According to r2SCAN, Cd3 Se2 Te1 (P3m1, #156) has a lowest optical phonon at the zone centre (negative if imaginary) of 27.46 cm⁻¹, a mean lattice thermal conductivity at 300 K of 4.914 W/(m K), a lattice thermal conductivity across the c axis at 300 K of 4.909 W/(m K), a lattice thermal conductivity along the c axis at 300 K of 4.925 W/(m K) and a mean lattice thermal conductivity at 300 K with a single isotope of each element of 4.982 W/(m K).
At the optB86b-vdW level, As2 Bi4 Se3 (P-3m1, #164) shows a computed band gap of 0.40 eV.
According to PBEsol, BaSrF4 (P4/mmm) (1 + 1 superlattice) has an electron effective mass of 0.54 electron masses.
According to LDA, Mo3 Si2 (P4/mbm, #127) (at the lattice parameters of Nb₃Si₂) has a computed band gap of 0.00 eV.
At the r2SCAN level, hexagonal diamond Si (+1.5% (0001) biaxial strain) shows a lowest optical phonon at the zone centre (negative if imaginary) of 110.4 cm⁻¹, a mean lattice thermal conductivity at 300 K of 119.6 W/(m K), a lattice thermal conductivity across the c axis at 300 K of 124.6 W/(m K), a lattice thermal conductivity along the c axis at 300 K of 109.5 W/(m K) and a mean lattice thermal conductivity at 300 K with a single isotope of each element of 127.9 W/(m K). In the lab, unstrained Si (Fd-3m) shows a thermal conductivity of 150 W/(m K) (bulk). In the lab, unstrained Si (diamond cubic, Fd-3m) shows a thermal conductivity of 150 W/(m K) (300 K). In the lab, unstrained Si (diamond, Fd-3m) shows a thermal conductivity of 1.5 W/(cm K).
According to HSE06, Ag1 F5 Rb1 (C2/m, #12) (remark: doubtful: it relaxed to a cell whose proportions differ from the given one's by over 8%) has a lowest optical phonon at the zone centre (negative if imaginary) of 56.52 cm⁻¹.
According to TASK, As1 In1 O4 (Cmmm, #65) has a computed band gap of 1.59 eV.
According to r2SCAN, SrGeNb2O8 (C2/m) (-2% biaxial strain in the (001) plane) has a lowest optical phonon at the zone centre (negative if imaginary) of 45.17 cm⁻¹.